Compound, Space group, Method, Volume [Å³/atom]
monoclinic Sr(BrO3)2·H2O, No. 15, r²SCAN+rVV10, 13